Simulation summary

amorphous TiO2 with 4.1 OH/nm², MoO2Cl2 adsorbed on a full inhibitor layer of (dimethylamino)trimethylsilane (bound by SiMe3(NMe2) + H* → SiC3H9* + C2H7N; 3.4 per nm²), less one molecule per cell,, 1.46 nm² cell | r2SCAN+rVV10 (remark: one patch of a glass that a learned potential made) | shortest adsorbate–surface Cl–Ti distance (Cl of the adsorbate, Ti of the surface) 2.67 Å | shortest adsorbate–surface Mo–O distance (Mo of the adsorbate, O of the surface) 2.13 Å | precursor Mo height relative to the top of the undisturbed layer (highest heavy atom) -1.1 Å | net charge of the adsorbed molecule by Bader charge analysis -0.08 e
monoclinic hafnium oxide, Rh replacing Hf | r2SCAN with HSE06 band edges (remark: such peaks were too low in GaN) | PL band maximum ħω_max for radiative capture of a CBM electron in charge state 0 2.93 eV
C15 LaNi2 in Fd-3m, r2SCAN structure | r2SCAN + Boltzmann transport with a constant mean free path (remark: this method missed its lab check) | ordinary Hall effect (OHE) coefficient at 295 K (weak field, negative for electrons) 2.78 ×10⁻¹⁰ m³/C
Ru(0001) (clean surface), C atom (in C3H7Cl2Si; bonded to 3 H and C) of reacted Si(nPr)Cl3 (split into C3H7Cl2Si (on Ru) and Cl (on Ru)), coverage 0.99 per nm² | r2SCAN on r2SCAN+rVV10 geometries (remark: other products may be lower) | Bader charge on C in the ground state 0.02 e